We ran r²SCAN on an O atom (bonded to 2 In, 1 Ga and 1 Zn; 3.37 Å from the defect) at interstitial H (charge -1; as a hydroxyl; nearest metals Zn at 2.3 Å, In at 2.5 Å, In at 2.6 Å, In at 2.7 Å and In at 2.9 Å) in amorphous InGaZnO₄ quenched at 270 K/ps (remark: not checked against measurements; a learned potential made the glass; metals trap two of the electrons, and in HSE06 such forms are almost never as stable as charge +1; without the cell's charged background, about 0.2 eV higher per unit of positive charge; with the core hole its sign may differ) and found that its initial-state O 1s binding-energy shift (relative to its element's mean in the defect-free film) is -0.22 eV and its initial-state O 1s binding-energy shift (relative to the same atom without the defect) is 0.04 eV.